formula, system, method, remark, result
HN(CH3)2* dissociation to N(CH3)2* + H* at the (111) surface of molybdenum, -, optB88-vdW//rev-vdW-DF2, not checked against measurements, "reaction energy E_rxn, non-interacting separate adsorbates -0.59 eV"
splitting of chemisorbed CH2CCH2 into adsorbed CH2CCH and a hydrogen adatom on Al-terminated θ-CuAl2(001), -, rev-vdW-DF2, not checked against measurements, "reaction energy E_rxn, non-interacting separate adsorbates 0.28 eV"
bare (0001) face of ruthenium, "reaction CoCp(CO)2 → Co(C5H5)(CO)* + CO* (CoCp(CO)2 = dicarbonyl(cyclopentadienyl)cobalt), cell footprint 1.01 nm²", rev-vdW-DF2//r²SCAN+rVV10, not checked against measurements, reaction energy from the separated reactants to the adsorbed products -3.73 eV
SiBrCl2* → SiBrCl* + Cl* on the Si-terminated TaSi2(10-12) surface, -, RPBE//rev-vdW-DF2, not checked against measurements, "reaction energy E_rxn, non-interacting separate adsorbates -0.22 eV"